First-principles data

Formula, Case, Method, Remark, Result
Sn at the coincidence interface of Ru(0001) with N-terminated TiN(111), "substituting for Ru 0.8 Å from the interface plane, one solute atom per 1.01 nm², matched at 16:13 surface cells, rotated by 13.9°, TiN strained by 0.3% and 0.3%", r²SCAN, "not checked against measurements; an idealized interface, with no sites tried inside the TiN", segregation energy relative to a substitutional site in bulk Ru (negative = favorable segregation) -0.19 eV
Cr solute at the (11-22)[1-100] symmetrical tilt grain boundary in hcp Ru, 1 solute atom per 0.95 nm², RPBE, the same calculation in r2SCAN missed its lab check, "lowest segregation energy, referenced to a substitutional site in bulk Ru (negative values favour segregation) 0.02 eV"
S at the Ru(0001)/bilayer graphene coincidence interface, "Ru-site substitution (most compressed site), one solute atom every 0.82 nm², 13:16 lattice match of surface cells, rotated 13.9°, graphene under -1% and -1% strain", r2SCAN+rVV10, "not checked against measurements; an idealized interface, with no sites tried inside the graphene", segregation energy relative to a substitutional site in bulk Ru (negative = favorable segregation) -2.14 eV
Ag at the coincidence interface of Ru(0001) with N-terminated WC-type TaN(0001), "one solute atom per 1.01 nm², matched at 16:13 surface cells, rotated by 13.9°, TaN strained by 2.2% and 2.2%", RPBE, "not checked against measurements; an idealized interface, with no sites tried inside the TaN", "lowest segregation energy, referenced to a substitutional site in bulk Ru (negative values favour segregation) -0.93 eV"